[HSE06 with r²SCAN's spin-orbit shift] ZrS2 on PbI2: calculated energy gap of PbI2 = 2.54 eV, calculated energy gap of ZrS2 = 1.98 eV